Within r2SCAN+rVV10, a free-standing (100)-cut slab of Pbca TiO2 (brookite) containing 3 layers of metal atoms (clean slab, indexed to a 9.2 × 5.4 × 5.1 Å bulk cell) (remark: not checked against measurements; these methods wrongly put other TiO2 phases below rutile) is found to have an energy difference ΔE relative to the bulk tetragonal rutile (P42/mnm) phase of 766.9 meV per cation and an excess energy of the underlying bulk polymorph over bulk rutile (P42/mnm) of -15.8 meV per cation.